[DFT (LDA)] ordered Sn0.125Ge0.875 (space group I-42m, #121) (remark: doubtful: it includes the strain energy of another functional's geometry): alloy formation energy referenced to the I41/amd phases of tin and germanium = 17.77 meV per atom